DFT results

Cd5Sn3Se8 [R-3m], +1.5% biaxial strain in the (0001) plane
functional: DFT (r2SCAN)
cell length a: 8.360 Å
c: 19.77 Å
density ρ: 6.454 g cm⁻³
average nearest-neighbor distance: 2.890 Å
distance from selenium to the closest atom in its first coordination shell: 2.859 Å
distance from selenium to the furthest atom in its first coordination sphere: 2.987 Å

Ga4P3As [P3m1], -1% biaxial strain in the (11-20) plane
functional: DFT (r2SCAN)
cell length a: 3.856 Å
c: 12.67 Å
density ρ: 4.512 g cm⁻³
average nearest-neighbor distance: 2.358 Å
distance from phosphorus to the closest atom in its first coordination shell: 2.348 Å
distance from phosphorus to the furthest atom in its first coordination sphere: 2.368 Å